r2SCAN+rVV10 run on zinc blende AlN co-doped with 25% Zn and 25% Sn on the cation sites, cell and ions relaxed to zero stress, single Al24Zn12Sn12N48 SQS cell finished: mean Bader charge of Al = 2.49 e, mean Bader charge of Sn = 2.00 e, mean Bader charge of Zn = 1.09 e, mean Bader charge of N = -2.02 e
HSE06-D3(BJ)//r2SCAN+rVV10 run on clean AlN(10-10) surface, reaction AlCl3(g) → AlCl2* + Cl* (dissociative adsorption; AlCl2 goes to the N atom and Cl to the Al atom) at two top atoms that face each other across a trough (bare Al and bare N), computational cell spanning 1.23 nm^2 (remark: r2SCAN+rVV10 missed its lab check on barriers) finished: activation barrier (from the adsorbed state) = 0.22 eV, transition-state energy (relative to the separated reactants) = -4.40 eV, reverse barrier = 0.02 eV
HSE06 run on carbon (space group Fd-3m, cubic), interstitial Pt, ground-state configuration along the migration path (remark: a rival form or path lies close; the same calculation in r2SCAN missed its lab check) finished: relaxation volume (charge 0) = 24.0 Å³
HSE06 on r2SCAN geometries run on elemental silicon (space group Fd-3m, cubic), Bi substituting for Si at the vacancy-type Frank partial dislocation, Burgers vector 1/3⟨111⟩, line along ⟨110⟩, fault plane (111), core structure: 5/7 ring, with every atom fourfold, one defect per 15.4 Å of line (remark: not checked against measurements) finished: most stable charge state (at the core, Fermi level at mid-gap) = 1 e, most stable charge state (in the bulk, Fermi level at mid-gap) = 1 e, transition level above the bulk valence band (+1/0, at the core) = 0.81 eV
HSE06 run on zinc-blende SiGe (space group F-43m), Fe on Si's site, an ordered alloy, charge -2, spin 2, about Td symmetry, nucleus: Si with 4 Ge at 2.39 to 2.41 Å, 7.87 Å from the atom with the most spin, mean of 12 alike finished: net spin on the atom (in its Voronoi cell) = 0.001 electrons, net p spin on the atom (in its PAW sphere) = 0.002 electrons
r2SCAN+rVV10 run on clean Mo(110) surface, band of the antisymmetric C-H stretch of CH3 bonded to Pt (2 modes per cell) at the reacting site after the step Pt(MeCp)Me3 → Pt(MeCp)Me2* + Me*, slab model with a cell area of 1.1 nm² (remark: such values missed their lab check in r2SCAN+rVV10; other bonds also changed, which the equation doesn't show; the product may have lower forms) finished: harmonic wavenumber of the band's lowest mode = 3078 cm-1, harmonic wavenumber of the band's highest mode = 3108 cm-1
ωB97X-D3(BJ) run on an intermediate of the gas-phase ligand exchange Rh(CH2CHCH2)3 + Zn(C2H5)2 → Rh(CH2CHCH2)2(C2H5) + Zn(CH2CHCH2)(C2H5), singlet, with both the old and the new bonds, off the path finished: Rh-C distance (bond that the reaction breaks) = 2.12 Å, Rh-C Mayer bond order (bond that the reaction breaks) = 1.51, Zn-C distance (bond that the reaction breaks) = 2.32 Å, Zn-C Mayer bond order (bond that the reaction breaks) = 0.28, Rh-C distance (bond that the reaction forms) = 2.20 Å, Rh-C Mayer bond order (bond that the reaction forms) = 0.65
LAK on r2SCAN geometries run on amorphous phase of In-Ga-Zn-O with 1:2:1 cation stoichiometry, O atom (bonded to 1 In and 3 Ga; to 1 In and 2 Ga without the defect; 2.55 Å from the defect) at an O vacancy holding two H (charge +2; as one H on metal and a hydroxyl; the missing O was bonded to 1 In, 1 Ga and 1 Zn; nearest metals Zn at 1.9 Å, Ga at 2.1 Å, In at 2.9 Å, Ga at 3.3 Å and Ga at 3.3 Å) (remark: such values missed their lab check; a learned potential made the glass) finished: quadrupole coupling C_Q of ¹⁷O = 3.40 MHz
RPBE run on B substituting for Si at the coincidence interface of tetragonal MoSi2(110) with N-terminated WC-type TaN(0001), one solute atom per 0.71 nm², matched at 4:9 surface cells, rotated by 0.1°, TaN strained by 2.8% and 2.5% (remark: not checked against measurements; an idealized interface, with no sites tried inside the TaN) finished: segregation energy from a substitutional site in bulk MoSi2 (negative if bound) (most stable site) = -0.97 eV
r²SCAN run on diffusion of the pair of substitutional P and a vacancy on Al sites along the Σ3 (112)[1-10] symmetric tilt grain boundary in CsCl-type IrAl (remark: not checked against measurements) finished: migration barrier (along [1-10]) = 2.92 eV, migration barrier (along [11-1]) = 3.36 eV, migration barrier in the easiest direction minus the bulk's = 0.29 eV, migration barrier in the easiest direction minus the bulk's, plus the segregation energy = -0.82 eV
r2SCAN ΔSCF run on beta-trisilicon tetranitride, Si–Si defect pair (Si(N)–Si(N)), charge -2, on the N site with 3 Si at 1.73 to 1.74 Å, atom: N with 3 Si at 1.71 to 1.77 Å, 2.9 Å from the defect (remark: such values missed their lab check) finished: core-level N 1s binding-energy shift (relative to the same site in the perfect crystal) = -1.88 eV, core-level N 1s binding-energy shift (relative to the mean over N's sites in the perfect crystal) = -1.77 eV, initial-state part of the N 1s shift (relative to the same site in the perfect crystal) = -1.59 eV, final-state (screening) part of the N 1s shift (relative to the same site in the perfect crystal) = -0.29 eV
LAK on r2SCAN geometries run on amorphous gallium-zinc oxide (1:1 Ga:Zn), O atom (bonded to 2 Ga and 1 Zn; 2.91 Å from the defect) at an O vacancy holding one H (charge +1; as H on metal; the missing O was bonded to 1 Ga and 3 Zn; nearest metals Zn at 2.0 Å, Zn at 2.0 Å, Ga at 2.1 Å, Zn at 2.1 Å and Ga at 3.2 Å) (remark: such values missed their lab check; a learned potential made the glass) finished: quadrupole coupling C_Q of ¹⁷O = 4.73 MHz
ωB97X-D3(BJ) run on transition state of the gas-phase protolysis InCp + HCl → InCl + CpH, singlet pathway finished: H-C distance (forming bond) = 1.63 Å, H-C Mayer bond order (forming bond) = 0.24
PBEsol on r2SCAN+rVV10 geometries run on a shorted capacitor of wurtzite AlN (0001) between Al(111) electrodes, 8 cation planes thick, fcc Al strained to fit the film, abrupt single-domain model, polarized from bottom to top, with one N vacancy in the layer of cation plane 6 from the bottom, one per 58 Å², neutral cell (remark: not checked against measurements; an electrode reconstructed) finished: vacancy formation energy (relative to N2 at 0 K, uncorrected) = 5.18 eV
r2SCAN+rVV10 with PBEsol's Born charges and ε∞ run on perovskite SrZrO3 with 1 Al for Zr and 1 F for O in 8 formula units, lowest arrangement found, stress-free, space group P1, pseudocubic axes a ≤ b ≤ c, single domain at 0 K and fixed strain (remark: this method missed its lab check; the cell is polar, so this may be a frozen ferroelectric's response) finished: mean static permittivity = 33.4, static permittivity along a = 32.3, static permittivity along b = 31.3, static permittivity along c = 36.6
LC-ωPBE-D3(BJ)/SMD//B3LYP-D4 run on the aqueous cleavage of the Hf-O bond of Hf(OH)3-OAl(OH)2(H2O) (a cluster model of doped or mixed HfO2) by H3PO4, 3 further explicit waters, etchant at 1 mol/L, a path on which the metal first binds the new group (remark: this method missed its lab check; includes the metal's uptake of water; the metal may hold too few waters; forms with a further bridge, which can be much lower, were left out) finished: Gibbs energy of the reactant complex relative to the separated reactants (25 °C) = -93.9 kJ/mol, Gibbs energy of the first transition state relative to the separated reactants (Hf-O forms, 25 °C) = -66.0 kJ/mol, Gibbs energy of the intermediate relative to the separated reactants (with the bond whole and a new group other than water on the metal, 25 °C) = -123.4 kJ/mol, Gibbs energy of the second transition state relative to the separated reactants (Hf-O breaks, 25 °C) = -82.1 kJ/mol, Gibbs energy of the product complex relative to the separated reactants (25 °C) = -122.7 kJ/mol
r2SCAN on r2SCAN+rVV10 geometries run on Ga2O3 glass, reaction Ga-O + HF → Ga-F + H-O of one molecule with one Ga-O bond, for one 1.84 Å Ga–O bond chosen for its low-energy transition state, attacked Ga coordinated by 4 O, leaving O by 3 Ga, Ga–O–Ga angles 94° and 118° to that bond (remark: the same calculation in r2SCAN+rVV10 missed its lab check on reaction energies; a learned potential made the glass; other bonds change too; the search is unsure in glasses with a metal; the attacked bond doesn't fully break) finished: reaction energy (from the free gas and the empty glass, negative if favourable) = -0.79 eV
DD-RSH-CAM run on Ga7AlAs8 (space group F-43m, cubic), Re on the Al site, alloy with an ordered atomic arrangement (remark: spin-orbit coupling matters here, and is left out; less sure for a partly filled d or f shell; a charge may not be stable) finished: transition level above valence band (0/-1) = 1.60 eV, transition level below conduction band (0/-1) = 0.10 eV
HSE06 run on MgZn7Se8 (space group F-43m, cubic), Ni on the Zn site, ordered alloy, 24g site, CN = 4 (Se), mean bond 2.46 Å (remark: this method missed its lab check) finished: highest stable charge = 0.00 e, lowest stable charge = -1 e
RPBE//rev-vdW-DF2 run on Cl transfer from adsorbed SiHCl3 to the surface, leaving adsorbed SiHCl2, on Si-terminated C54-TiSi2(111) already bearing 4.4 CH3CH(CH3)O per square nanometer, periodic surface cell of 1.36 square nanometres (remark: the surface itself rearranges; the layer rearranges into a lower form than its reference; the layer has a lower arrangement that the search missed; counts from the reactant's rearranged layer; the search may have missed a lower arrangement of the layer; the barrier may be too low, as DFT didn't follow the whole path; a lower path may have been missed; the reactant is unbound in this method, so this means little) finished: activation barrier from the adsorbed reactant = 2.61 eV
B3LYP-D4/C-PCM run on second transition state in the aqueous cleavage of the Si-O bond of SiF3-OAl(OH)2(H2O) (a cluster model of a silicate of Al) by water, 3 further explicit waters, in pure water, associative path; at this point: H transfer finished: Si-O distance (bond to the leaving group) = 1.681 Å, magnitude of the imaginary frequency = 603 cm-1
CCSD(T)//ωB97X-D3(BJ) run on gas-phase reaction TaFI4 + HF → TaF2I3 + HI (remark: the same calculation in ωB97M-V missed its lab check on transition metals' reaction enthalpies) finished: reaction enthalpy at 298 K = -43.6 kJ/mol
HSE06 run on 4H-carborundum, B on the C site complexed with vanadium on the Si site, 4H polytype, charge -1, spin 1/2, on the quasi-cubic site of C and the quasi-cubic site of Si, about Cs symmetry, nucleus: Si with 4 C at 1.86 to 1.89 Å, 3.11 Å from the atom with the most spin, mean of 2 alike (remark: a mean over unlike nuclei or directions; sensitive to the k-mesh) finished: net spin on the atom (in its Voronoi cell) = 0.008 electrons, net s spin on the atom (in its PAW sphere) = 0.004 electrons, net p spin on the atom (in its PAW sphere) = 0.004 electrons
r2SCAN+rVV10 run on a free-standing (001) film of 6 cation layers cut from antipolar orthorhombic (Pbca) ZrO2, indexed on a 10.1 × 5.3 × 5.1 Å cell, bare, doped with 1 Al for Zr and 1 interstitial H per 53 Å² cell, dopants in the second cation layer (remark: not checked against measurements; includes a lasting rearrangement of the host) finished: solution energy (taking up corundum and H2O and giving off monoclinic ZrO2) = -0.194 eV per Al, change on doping in the vacuum-level step (face near the dopants minus far face) = 1.20 eV
r²SCAN run on amorphous indium-gallium oxide (1:5 In:Ga), O atom (bonded to 1 In and 2 Ga; 2.82 Å from the defect) at interstitial H (charge -1; as H on metal; nearest metals Ga at 1.5 Å, Ga at 2.6 Å, Ga at 2.7 Å, In at 2.8 Å and Ga at 3.1 Å) (remark: not checked against measurements; a learned potential made the glass; usually not the lowest form at this charge; includes a lasting rearrangement of the glass; without the cell's charged background, about 0.2 eV higher per unit of positive charge; with the core hole its sign may differ) finished: initial-state O 1s binding-energy shift (relative to its element's mean in the defect-free film) = -0.19 eV, initial-state O 1s binding-energy shift (relative to the same atom without the defect) = 0.31 eV
RPBE//rev-vdW-DF2 run on cyclo[CH(SiH)CHCHCHCH] adsorbed on Si-terminated Mo5Si3(110) (remark: the same calculation in rev-vdW-DF2 missed its lab check) finished: formation energy (against SiH4(g), CH4(g) and H2(g)) = 6.12 eV
RPBE//rev-vdW-DF2 run on H loss from SiH4* to give SiH3* and H* on the Si-terminated (112) facet of tetragonal-phase MoSi2 already carrying 4.8 Cl adatoms per nm², periodic surface cell of 1.24 square nanometres (remark: the surface itself rearranges; the layer rearranges into a higher form than its reference, and a lower one may exist; the saddle has no imaginary mode on a rigid slab) finished: reverse activation barrier from the separately adsorbed products = 0.57 eV
r²SCAN run on Mg diffusion along the fcc Cu Σ3[1-10](111) STGB (remark: this method missed its lab check) finished: activation energy including any defect formation (along [1-10]) = 1.76 eV, activation energy including any defect formation (along [11-2]) = 1.76 eV, activation energy in the easiest direction minus the bulk's = -0.03 eV, activation energy in the easiest direction minus the bulk's, plus the segregation energy = -0.03 eV
RPBE//rev-vdW-DF2 run on SiH(CH3)3* → SiH(CH3)2* + CH3* step on acac-precovered Ru(0001) (2.5 acac nm⁻²), 1.59 nm² cell, acac: acetylacetonate (remark: the saddle has no imaginary mode on a rigid slab; DFT didn't follow the whole path; an earlier saddle may be higher; the clean surface's cell may differ in width) finished: energy of the transition state less that on the clean surface, both relative to the gas = 0.13 eV
optB88-vdW//rev-vdW-DF2 run on reaction IrCp(CO)2* → IrCp(CO)* + CO* on Ir(100) (remark: the same calculation in rev-vdW-DF2 missed its lab check; an adsorbate's ring lies on the surface, and has nearly left its metal; it probably has a faster way to split; no saddle, as the path falls straight to the products) finished: energy of the proposed path's top above the adsorbed reactant = 0.10 eV
r²SCAN run on amorphous phase of In-Ga-Zn-O with 5:1:6 cation stoichiometry, O atom (bonded to 2 In and 1 Zn; to 2 In and 2 Zn without the defect; 1.51 Å from the defect) at interstitial H (charge -1; as a hydroxyl; nearest metals Zn at 2.2 Å, Zn at 2.4 Å, In at 2.5 Å, Zn at 2.7 Å and In at 2.7 Å) (remark: not checked against measurements; a learned potential made the glass; it may ionize in a larger cell; metals trap two of the electrons, and in HSE06 such forms are almost never as stable as charge +1; without the cell's charged background, about 0.2 eV higher per unit of positive charge; with the core hole its sign may differ) finished: initial-state O 1s binding-energy shift (relative to its element's mean in the defect-free film) = 0.26 eV, initial-state O 1s binding-energy shift (relative to the same atom without the defect) = 0.18 eV
LAK on r2SCAN geometries run on amorphous phase of In-Ga-Zn-O with 1:4:1 cation stoichiometry, Ga atom (bonded to 4 O at 1.81 to 1.89 Å) (the lower in coupling of 2 such), quenched structure 8, no defects (remark: such values missed their lab check; a learned potential made the glass) finished: quadrupole coupling C_Q of ⁷¹Ga = -22.5 MHz